Computed values

At the r2SCAN+U level, CrLaO6Ta [P-31c, trigonal] shows a μ_0M_s of 0.20 T. According to r²SCAN, RbK2LaF6 [R3] has a r2SCAN band gap before spin-orbit correction of 6.86 eV. According to r²SCAN, Ta6Mo5Ga [Immm] has an ε″ (interband, 3 eV) of 21 and an ε″ (interband, 5 eV) of 17. At the r²SCAN level, La3RuAg2 [P2/m] shows a n(Ag 4d) per atom summed over filled states of 9.7 and a centroid of the occupied Ag 4d PDOS (E_F = 0) of -5.17 eV. At the r²SCAN level, Cu2PtSn4 [R-3m, rhombohedral] shows a total DOS at the Fermi energy calculated with SOC of 0.35 per eV per atom. According to r²SCAN, La3Pt4As2 [C2/m] has a spectral reflectance R(λ) at 450 nm of 40 %, a spectral reflectance R(λ) at 550 nm of 45 %, a spectral reflectance R(λ) at 633 nm of 49 % and a spectral reflectance R(λ) at 650 nm of 50 %. At the r²SCAN level, Ca2Pd3Sn2 [C2/m, monoclinic] shows a mean atomic volume of 22 Å3/atom. According to r2SCAN+rVV10, AgLaSe4Sn2 [P2/m, monoclinic] has a linear pressure coefficient of E_g of -15.2 meV/GPa, a computed bandgap volume deformation potential α_V of 0.86 eV and a bulk modulus of 57.0 GPa.